{"formula": "single Mg impurity in carbon-doped silicon oxide (SiCOH) with 25% CH2 bridging", "case": "charge +1, Fermi level at mid-gap, mean over cells' lowest sites", "xc": "r²SCAN", "remark": "not checked against measurements; the glass is a bond-switching model", "incorporation energy with respect to bulk Mg [eV]": 1.23, "solution energy relative to an isolated Mg atom [eV]": -0.48}
{"formula": "interstitial La in a-Si:H with 10 at.% H", "case": "charge +2, Fermi level at mid-gap, mean over cells' lowest sites", "xc": "r²SCAN", "remark": "not checked against measurements; a learned potential made the glass; charge or spin leaves the guest in some cells; the glass settled further in some cells", "incorporation energy with respect to bulk La [eV]": -1.32, "solution energy relative to an isolated La atom [eV]": -5.25}
{"formula": "sp²-bonded amorphous BN", "case": "one Cl2 molecule, at one cell's lowest site, centred 3.04 Å from the nearest atom of the undisturbed glass, closest contact Cl to B 3.05 Å", "xc": "r2SCAN+rVV10", "remark": "not checked against measurements; the glass is a bond-switching model; for the intact gas, which may also react with the glass", "incorporation energy relative to the isolated gas species (negative if bound) [eV]": -0.62, "ZPE correction to E_sol [eV]": 0.03}
{"formula": "TaN", "sg": "P-6m2", "case": "Cu_Ta defect", "xc": "RPBE on r2SCAN geometries", "remark": "not checked against measurements", "defect formation energy of dissolved Cu, chemical potentials fixed by bulk Cu and bulk Ta [eV]": 3.72}
{"formula": "amorphous fluorinated silicon oxide (SiOF) with 7 at.% fluorine (simulation cell Si36F8O68)", "case": "one Xe atom, at one cell's lowest site, centred 3.01 Å from the nearest atom of the undisturbed glass, closest contact Xe to F 3.14 Å", "xc": "r2SCAN+rVV10", "remark": "not checked against measurements; the glass is a bond-switching model", "incorporation energy relative to the isolated gas species (negative if bound) [eV]": -0.30, "ZPE correction to E_sol [eV]": 0.01}
{"formula": "low-density a-SiO2", "case": "one CO molecule, at one cell's lowest site, centred 3.34 Å from the nearest atom of the undisturbed glass, closest contact C to O 3.10 Å", "xc": "r2SCAN on r2SCAN+rVV10 geometries", "remark": "not checked against measurements; the glass is a bond-switching model", "incorporation energy relative to the isolated gas species (negative if bound) [eV]": -0.12}
{"formula": "NbN", "sg": "P-6m2", "case": "Si_N defect, rich limits set by the pure elements or spontaneous vacancies, ignoring other compounds", "xc": "optB86b-vdW on r2SCAN geometries", "remark": "not checked against measurements", "E_sol(Si), Nb-rich, μ_Si = E_bulk(Si) [eV]": 3.04, "E_sol(Si), N-rich, μ_Si = E_bulk(Si) [eV]": 5.71}
{"formula": "AlRu", "sg": "Pm-3m", "case": "Ar at a vacancy trap on the Al sublattice, Ar next to 7 Al and 7 Ru, one Ru atom moved from its own site to a site of Al, including the vacancy's formation, Ar taken from Ar gas, removed Al referred to the pure element", "xc": "PBEsol on rescaled r2SCAN geometries", "remark": "not checked against measurements", "energy of solution ΔE_sol (ZPE not included) [eV]": 9.25, "ZPE-corrected solution energy (ZPE from r2SCAN) [eV]": 9.28}
{"formula": "Ti2N", "sg": "P4_2/mnm", "case": "Mn_N defect", "xc": "RPBE on r2SCAN geometries", "remark": "not checked against measurements", "E_sol(Mn) vs. bulk Mn and N2 [eV]": 5.89}
{"formula": "hydrogen-free silicon oxycarbide glass with 9 atomic percent carbon (simulated as Si42C10O64)", "case": "one H2O molecule, at one cell's lowest site, centred 2.67 Å from the nearest atom of the undisturbed glass, closest contact H to O 1.94 Å", "xc": "r2SCAN on r2SCAN+rVV10 geometries", "remark": "not checked against measurements; the glass is a bond-switching model; for the intact gas, which may also react with the glass", "incorporation energy relative to the isolated gas species (negative if bound) [eV]": -0.44}
{"formula": "amorphous organosilicate dielectric (SiCOH) with a CH2 bridge fraction of 0.25 (model composition Si32C16O48H32)", "case": "one NH3 molecule, at one cell's lowest site, centred 2.35 Å from the nearest atom of the undisturbed glass, closest contact H to O 2.16 Å", "xc": "PBE0-D3(BJ) on r2SCAN+rVV10 geometries", "remark": "not checked against measurements; the glass is a bond-switching model", "incorporation energy relative to the isolated gas species (negative if bound) [eV]": -0.50}
{"formula": "interstitial Ir in fluorinated silica glass (SiOF) containing 7% F", "case": "charge +2, Fermi level at mid-gap, mean over cells' lowest sites", "xc": "r2SCAN+rVV10 on r2SCAN geometries", "remark": "not checked against measurements; the glass is a bond-switching model", "incorporation energy with respect to bulk Ir [eV]": 7.88, "solution energy relative to an isolated Ir atom [eV]": 0.30}
{"formula": "Al2Cu", "sg": "I4/mcm", "case": "O_i defect, most stable site, O next to 4 Al, O taken from O2 gas", "xc": "PBEsol on rescaled r2SCAN geometries", "remark": "not checked against measurements", "energy of solution ΔE_sol (ZPE not included) [eV]": -3.75, "ZPE-corrected solution energy (ZPE from r2SCAN) [eV]": -3.72}
{"formula": "interstitial Ru in amorphous HfAl2O5", "case": "charge +3, Fermi level at mid-gap, mean over cells' lowest sites", "xc": "PBEsol on r2SCAN geometries", "remark": "not checked against measurements; a learned potential made the glass; the glass settled further in some cells; this method may prefer other sites", "incorporation energy with respect to bulk Ru [eV]": 3.81, "solution energy relative to an isolated Ru atom [eV]": -3.96}
{"formula": "an extra Ru atom in amorphous HfSiO4", "case": "charge +4, Fermi level at mid-gap, mean over cells' lowest sites", "xc": "r2SCAN+rVV10 on r2SCAN geometries", "remark": "not checked against measurements; a learned potential made the glass", "incorporation energy with respect to bulk Ru [eV]": 6.13, "solution energy relative to an isolated Ru atom [eV]": -0.54}
{"formula": "Ru", "sg": "P6_3/mmc", "case": "Si_Ru defect", "xc": "optB86b-vdW on r2SCAN geometries", "remark": "not checked against measurements", "E_sol(Si) vs. bulk Si [eV]": -0.44}